DFT results

Q: What does r2SCAN meta-GGA give for alpha-P3N5 (C2/c)?
A: The highest phonon frequency is 1537 cm-1, the highest longitudinal phonon frequency at gamma is 1537 cm-1, the mean phonon frequency is 640 cm-1, the Debye temperature of the mean phonon frequency is 1229 K, the widest phonon gap is 116 cm-1 and the zero point energy is 119.1 meV/atom.

Task: estimate the r2SCAN meta-GGA result for BaNb<sub>2</sub>O<sub>4</sub> (Pbcm, #57) (remark: without LO-TO splitting).
Answer: top optical phonon 682 cm-1

Task: estimate the r2SCAN + spin-orbit coupling result for As<sub>2</sub>Se<sub>2</sub>S (R3m, #160) (remark: The undoped crystal's own electrons and holes change the coefficient by 10 μV/K or more up to 10¹⁸ per cm³ at 600 K and up to 10¹⁹ at 900 K, and the second set's often at heavier doping and lower temperature too. Those values hang on the gap, and on giving electrons and holes the same relaxation time. r2SCAN usually makes a gap too narrow. HSE06 gives these bands a gap of 0.97 eV).
Answer: undoped Seebeck coefficient (a, 600 K) -259 μV/K, undoped Seebeck coefficient (a, 900 K) -172 μV/K, undoped Seebeck coefficient (c, 600 K) 399 μV/K and undoped Seebeck coefficient (c, 900 K) 212 μV/K

Task: estimate the r2SCAN+U result for V2O3 (P-1) (remark: without LO-TO splitting).
Answer: top optical phonon 658 cm-1

Task: estimate the r2SCAN+rVV10 result for SrSnS<sub>2</sub> (P2<sub>1</sub>/c, #14).
Answer: mean phonon frequency (Sr) 110 cm-1, mean phonon frequency (Sn) 103 cm-1 and mean phonon frequency (S) 208 cm-1

Q: What does r2SCAN+rVV10 and r2SCAN give for Ag<sub>2</sub>In<sub>2</sub>SeS<sub>3</sub> (C2, #5)?
A: The strongest infrared line is 317 cm-1, the strongest infrared line's intensity is 368 km/mol, the total infrared intensity is 1924 km/mol and the highest polar longitudinal frequency is 342 cm-1.

Task: estimate the r2SCAN meta-GGA result for Y<sub>4</sub>Zr<sub>3</sub>O<sub>12</sub> (P-1, #2) (T = 300 K).
Answer: median free path (heat carriers) 56 nm, median speed (heat carriers) 3.6 km/s and median lifetime (heat carriers) 11 ps

Q: What does r2SCAN meta-GGA give for AgAuS4 (P2/c) (at 300 K)?
A: The median speed (heat carriers along the worst direction) is 1.2 km/s and the median lifetime (heat carriers along the worst direction) is 36 ps.

Q: What does r2SCAN + spin-orbit coupling give for conduction-band electrons in BaGaAsO (P6<sub>3</sub>mc, #186)?
A: The highest power factor over relaxation time (300 K) is 8.1 ×10¹⁰ W/(m K² s), the highest power factor over relaxation time (600 K) is 16 ×10¹⁰ W/(m K² s) and the highest power factor over relaxation time (900 K) is 24 ×10¹⁰ W/(m K² s).

Task: estimate the r2SCAN meta-GGA result for Cu<sub>6</sub>InO<sub>8</sub> (Fm-3m, #225).
Answer: mean phonon frequency (Cu) 231 cm-1, mean phonon frequency (In) 169 cm-1 and mean phonon frequency (O) 451 cm-1

Task: estimate the r2SCAN+rVV10 result for Ag2CdSiSe3S (Cm).
Answer: theoretical band gap 0.89 eV

Task: estimate the HSE06 + spin-orbit coupling result for electrons in 3R beta-CuSCN (R3m).
Answer: Seebeck coefficient at 600 K (doping 1e+18 per cm³) -778 μV/K, Seebeck coefficient at 600 K (doping 1e+19 per cm³) -579 μV/K, Seebeck coefficient at 600 K (doping 1e+20 per cm³) -381 μV/K and Seebeck coefficient at 600 K (doping 1e+21 per cm³) -189 μV/K

Q: What does r2SCAN meta-GGA give for rubidium tetrafluoroaurate(III) (I4/mcm, #140)?
A: The rms displacement along one axis at 0 K (Rb) is 0.053 Å, the rms displacement along one axis at 0 K (Au) is 0.040 Å and the rms displacement along one axis at 0 K (F) is 0.082 Å.

Q: What does r2SCAN meta-GGA give for MgSc2HfO6 (R3) (remark: signs depend on the cell's orientation)?
A: The second-harmonic coefficient (d33) is -2.95 pm/V, the second-harmonic coefficient (d11) is 1.56 pm/V, the second-harmonic coefficient (d22) is 1.40 pm/V and the second-harmonic coefficient (d31) is 1.28 pm/V.

Task: estimate the r2SCAN + spin-orbit coupling result for conduction-band electrons in tin hexathiohypodiphosphate (R-3, #148).
Answer: Seebeck coefficient at 900 K (doping 1e+18 per cm³) -736 μV/K, Seebeck coefficient at 900 K (doping 1e+19 per cm³) -538 μV/K, Seebeck coefficient at 900 K (doping 1e+20 per cm³) -339 μV/K and Seebeck coefficient at 900 K (doping 1e+21 per cm³) -140 μV/K

Task: estimate the r2SCAN + spin-orbit coupling result for holes in BaCuTeF (P4/nmm, #129) (remark: The undoped crystal's own electrons and holes change the coefficient by 10 μV/K or more up to 10¹⁸ per cm³ at 900 K, and the second set's often at heavier doping and lower temperature too. Those values hang on the gap, and on giving electrons and holes the same relaxation time. r2SCAN usually makes a gap too narrow. HSE06 gives these bands a gap of 1.72 eV).
Answer: Seebeck coefficient at 300 K (doping 1e+18 per cm³) 495 μV/K, Seebeck coefficient at 300 K (doping 1e+19 per cm³) 297 μV/K, Seebeck coefficient at 300 K (doping 1e+20 per cm³) 112 μV/K and Seebeck coefficient at 300 K (doping 1e+21 per cm³) 45 μV/K